First-principles data

crystal & case & method & remark & d$_{min}$(N–Ta) [angstrom] & longest N–Ta bond length [angstrom] & interatomic distance of the N-Si bond (substrate to adsorbate) [angstrom] \\
\hline
bare cubic TaN(100), distorted & surface N atom (bonded to 4 Ta, and to Si of the adsorbate; 0.3 Å above the adsorbate-free surface's top heavy atom) beside reacted SiH3Cl (split into SiH2 (on N and Ta), H (on Ta) and Cl (on Ta)), coverage 0.65 per nm² & r2SCAN+rVV10 & the thin slab distorts; the surface is metastable, as it has a lower form; other products may be lower & 2.21 & 2.23 & 1.79 \\